Simulation summary

[r2SCAN on HSE06 geometries] β-trisilicon tetranitride, Ti in an interstitial position (Ti_i), charge +1, spin 3/2, about S6 symmetry, nucleus: N with 3 Si at 1.73 to 1.74 Å, 3.28 Å from the atom with the most spin, mean of 6 alike (remark: in a test radical the isotropic part was over 25% off the all-electron value): a_iso(¹⁴N) = 2.07 MHz, ¹⁴N anisotropic hyperfine constant b (A∥ = a + 2b) = 0.36 MHz